DFT results

r2SCAN+rVV10 run on cubic SrPd3O4(221) surface [No. 223] finished: surface energy = 1.81 J/m2
VASP (PBE) run on Pd-on-Pd(100) growth (strain +2%, substrate temperature 430 K, deposition rate 0.3 ML/s) finished: terrace barrier = 0.761 eV, descent barrier = 0.899 eV, log10 of the islands per cm² = 12.79, seed left bare at 1 ML = 29.2 %, atoms swapped into the seed = 0.0 %
r2SCAN+rVV10 run on ZrBiH [P4/nmm] finished: volume = 17.6 Å³/atom
r2SCAN run on triclinic Cs5GdO4 [No. 2], species: O2 finished: energy given off on taking up O2 = 2.43 eV per molecule, mass that the first step takes up as O2 = 3.6 %
r2SCAN, with faces that a learned potential relaxed and DFT didn't run on hexagonal SrGaC3 [No. 191] finished: formation energy of a 5 nm particle, from slabs that a learned potential relaxed and DFT didn't = -0.125 eV per atom
r2SCAN+rVV10 run on trigonal PbSi2O6 [No. 162] finished: density = 6.88 g/cm³, energy above competing phases = 34 meV/atom, cohesive energy = 5.66 eV/atom
vdW-DF3-opt2 run on hexagonal CsAuAs4O6 [No. 191] finished: formation energy = -1.21 eV/atom
the study of doping limits (r2SCAN+rVV10, against HSE06's band edges) run on cubic Ag3TaSe4 [No. 215] finished: n-type doping limit below the conduction-band bottom = 1.22 eV, p-type doping limit above the valence-band top = 0.05 eV, lower doping limit = 0.05 eV